First-principles data

Ba3 O2 P2 Se6 (P-3m1) was studied in LDA (remark: doubtful: it includes the strain energy of another functional's geometry), where its heat of formation equals -1.55 eV per atom.
Within r2SCAN, P3 Sc4 Te1 (P6_3/mmc) is found to have a heat of formation of -1.68 eV per atom.
Within r2SCAN, B1 Ga2 In1 P4 (Pm) is found to have a heat of formation of -0.29 eV per atom.
Within PET-OMat-S (machine-learned potential), In2ZrTe3 (C2/m) is found to have a heat of formation of -0.55 eV per atom.
Cd1 Pb3 S2 Te2 (Pm) was studied in PET-OMAD-S (machine-learned potential), where its heat of formation equals -0.41 eV per atom.
Hf4 Ru5 Y1 (P4/mmm) was studied in r2SCAN+SOC (remark: doubtful: it includes the strain energy of another functional's geometry), where its heat of formation equals -0.78 eV per atom.
Within r2SCAN, Si4 Ti2 V3 (P2_1/c) is found to have a heat of formation of -0.76 eV per atom.
Ge3 Y2 (Immm) was studied in PET-OMat-S (machine-learned potential), where its heat of formation equals -0.76 eV per atom.